reaction Rh(MeCp)(chd)* → Rh(cyclo[CH2CHCHCHCHCH])(MeCp)* + H* on Rh(211) precovered with 7.3 CO per nm², 1.78 nm² cell, chd: 1,3-cyclohexadiene
functional: rev-vdW-DF2
remark: the barrier may be too low, as DFT didn't follow the whole path
d$_{TS}$(C-H), breaking bond: 1.65 angstrom
TS imaginary mode frequency with a frozen slab (absolute value): 769 cm^-1
net Bader charge of the adsorbate at the transition state: 0.73 e
zero-point energy correction to the forward activation energy: -0.18 eV

the reaction CH3CH2OH* → CH3CHOH* + H* on Ru(0001) precovered with 2.9 tmm per nm², 1.02 nm² cell, tmm: trimethylenemethane
functional: rev-vdW-DF2
d$_{TS}$(C-H), breaking bond: 1.54 angstrom
TS imaginary mode frequency with a frozen slab (absolute value): 885 cm^-1
net Bader charge of the adsorbate at the transition state: -0.20 e
zero-point energy correction to the forward activation energy: -0.16 eV

reaction Mo(acac)3* → Mo(CH$_{3}$C(O)CC(CH$_{3}$)O)(acac)2* + H* on Mo(110) precovered with 1.1 acac per nm², 1.75 nm² cell, acac: acetylacetonate
functional: rev-vdW-DF2
remark: the layer rearranges into a higher form than its reference, and a lower one may exist; the search may have missed a lower arrangement of the layer
d$_{TS}$(C-H), breaking bond: 1.52 angstrom
TS imaginary mode frequency with a frozen slab (absolute value): 1037 cm^-1
net Bader charge of the adsorbate at the transition state: -2.91 e
zero-point energy correction to the forward activation energy: -0.12 eV

CH$_{3}$CHNCH$_{3}$* → CH$_{3}$CNCH$_{3}$* + H* step on the (101) face of Al/Cu-terminated θ-CuAl$_{2}$
functional: rev-vdW-DF2
d$_{TS}$(C-H), breaking bond: 1.54 angstrom
TS imaginary mode frequency with a frozen slab (absolute value): 465 cm^-1
net Bader charge of the adsorbate at the transition state: -1.21 e
zero-point energy correction to the forward activation energy: -0.19 eV

CH$_{3}$CH$_{2}$I* → CH$_{3}$CHI* + H* on Ir(111) already carrying 4.8 × 10¹⁴ I adatoms/cm², surface cell area 1.03 nm²
functional: rev-vdW-DF2
d$_{TS}$(C-H), breaking bond: 1.28 angstrom
TS imaginary mode frequency with a frozen slab (absolute value): 314 cm^-1
net Bader charge of the adsorbate at the transition state: 0.16 e
zero-point energy correction to the forward activation energy: -0.12 eV

reaction (Cp)* → cyclo[CCHCHCHCH]* + H* on Al-terminated RuAl(100) precovered with 3.7 I per nm², surface cell area 1.07 nm²
functional: rev-vdW-DF2
d$_{TS}$(C-H), breaking bond: 1.60 angstrom
TS imaginary mode frequency with a frozen slab (absolute value): 1366 cm^-1
net Bader charge of the adsorbate at the transition state: -1.27 e
zero-point energy correction to the forward activation energy: -0.18 eV

the reaction Zr(CH3)2* → Zr(CH2)(CH3)* + H* on Al-terminated D023-ZrAl3(110)
functional: rev-vdW-DF2
remark: the barrier may be too low, as DFT didn't follow the whole path
d$_{TS}$(C-H), breaking bond: 1.56 angstrom
TS imaginary mode frequency with a frozen slab (absolute value): 1035 cm^-1
net Bader charge of the adsorbate at the transition state: -0.88 e
zero-point energy correction to the forward activation energy: -0.14 eV

reaction Ni(EtCp)* → Ni(cyclo[C(CHCH3)CHCHCHCH])* + H* on Al-terminated Ni2Al3(10-11)
functional: rev-vdW-DF2
d$_{TS}$(C-H), breaking bond: 1.85 angstrom
TS imaginary mode frequency with a frozen slab (absolute value): 393 cm^-1
net Bader charge of the adsorbate at the transition state: -2.39 e
zero-point energy correction to the forward activation energy: -0.21 eV

reaction Co(EtCp)2* → Co(cyclo[C(CHCH3)CHCHCHCH])(EtCp)* + H* on Si-terminated CoSi2(111) precovered with 4.7 I per nm², surface cell area 1.49 nm²
functional: rev-vdW-DF2
d$_{TS}$(C-H), breaking bond: 1.63 angstrom
TS imaginary mode frequency with a frozen slab (absolute value): 1086 cm^-1
net Bader charge of the adsorbate at the transition state: 0.17 e
zero-point energy correction to the forward activation energy: -0.20 eV

cyclo[CH(CH$_{3}$)CH$_{2}$CH$_{2}$CH$_{2}$CH$_{2}$]* → cyclo[C(CH$_{3}$)CH$_{2}$CH$_{2}$CH$_{2}$CH$_{2}$]* + H* on the Si-terminated ZrSi$_{2}$(021) surface (axes c < a < b)
functional: rev-vdW-DF2
d$_{TS}$(C-H), breaking bond: 2.15 angstrom
TS imaginary mode frequency with a frozen slab (absolute value): 187 cm^-1
net Bader charge of the adsorbate at the transition state: -0.45 e
zero-point energy correction to the forward activation energy: -0.22 eV

dissociation of adsorbed Rh(CH$_{2}$CHCH$_{2}$)(CO)$_{2}$ into adsorbed Rh(CH$_{2}$CHCH)(CO)$_{2}$ and H on CH$_{3}$CH(CH$_{2}$)CH$_{3}$-precovered Al/Rh-terminated RhAl(110) (2.0 CH$_{3}$CH(CH$_{2}$)CH$_{3}$/nm²), surface cell area 1.01 nm²
functional: rev-vdW-DF2
remark: the barrier may be too high, as the path starts above the reactants' lowest state
d$_{TS}$(C-H), breaking bond: 1.63 angstrom
TS imaginary mode frequency with a frozen slab (absolute value): 773 cm^-1
net Bader charge of the adsorbate at the transition state: -1.05 e
zero-point energy correction to the forward activation energy: -0.18 eV

reaction Ni(CH2CHCH2)(Cp)* → Ni(cyclo[CCHCHCHCH])(CH2CHCH2)* + H* on Ni/Si-terminated NiSi(111) precovered with 2.6 H per nm², surface cell area 1.16 nm²
functional: rev-vdW-DF2
remark: the layer rearranges into a higher form than its reference, and a lower one may exist
d$_{TS}$(C-H), breaking bond: 1.42 angstrom
TS imaginary mode frequency with a frozen slab (absolute value): 858 cm^-1
net Bader charge of the adsorbate at the transition state: -0.50 e
zero-point energy correction to the forward activation energy: -0.19 eV